formula  space group  method  remark  formation energy from the elements [eV atom⁻¹]
TiTa₂Si₆  C222, orthorhombic  WC  doubtful: it includes the strain energy of another functional's geometry  -0.6
YAsO₂F₂  P-4m2, tetragonal  PBEsol  -  -2.6
Cu₂GeO₃  Imm2, orthorhombic  HSE06  doubtful: it includes the strain energy of another functional's geometry  -0.9
LuScIn2N4  R-3m  PET-OMat-S+D3(BJ) (machine-learned potential)  -  -1.0
RbKO  F-43m  LDA  -  -1.3
Ca2Mg2SiGe5  Pm  PBEsol  -  -0.2
Sr₂IrRuFe₂Sn₄  C222, orthorhombic  PET-OMat-S (machine-learned potential)  -  -0.2
Ga₅N₃As₂  R3m, rhombohedral  PET-OMat-S (machine-learned potential)  -  -0.1
Ba₂Mg₃CdSb₄  C222, orthorhombic  SCAN  doubtful: it includes the strain energy of another functional's geometry  -0.8
TiRhPt  Imm2, orthorhombic  PET-OMAD-S (machine-learned potential)  -  -0.7
Cs₂MgPbTe₄  I-42m, tetragonal  PET-OMat-S (machine-learned potential)  -  -0.7
In3Ga3S3TeSe2  P31m  PBEsol+D3(BJ)  -  -0.5